First-principles data

formula, symmetry, theory, density [g/cm³], energy above competing phases [meV/atom], cohesive energy [eV/atom]
ordered Sc0.4Ga0.6N, Pm, r2SCAN, 5.04, 189, 5.13